Simulation summary

We ran GGA-PBE on rhombohedral BaTiO3 (R3m) (remark: doubtful: it includes the strain energy of another functional's geometry) and found that its E − E(Amm2) is -0.97 meV atom⁻¹.